Crystal, System, Method, C(2p) character of the hole left by vertical ionisation [%], rms radius of the hole orbital for vertical ionization [Å]
gaseous ZrF4(py), name: tetrafluoro(pyridine)zirconium, ωB97M-V//ωB97X-D3(BJ), 98, 1.7